Simulation summary

underdense amorphous InGaZnO$_{4}$ of density 5.53 g/cm³, Ga atom (bonded to 4 O; 3.72 Å from the defect) at interstitial H (charge -1; as H on metal; nearest metals In at 1.9 Å, In at 2.0 Å, Zn at 2.2 Å, Ga at 3.2 Å and Zn at 3.3 Å)
functional: LAK on r2SCAN geometries
remark: such values missed their lab check; a learned potential made the glass; usually not the lowest form at this charge
NQCC C_Q for Ga-71: -20.6 MHz

amorphous InGaZnO_x (In/Ga/Zn molar ratio 1/3/2), Ga atom (bonded to 4 O at 1.81 to 1.87 Å), pristine, quenched model 7
functional: r2SCAN with semicore states
remark: such values missed their lab check; a learned potential made the glass; the sign means little, as η is near 1
NQCC C_Q for Ga-71: -14.9 MHz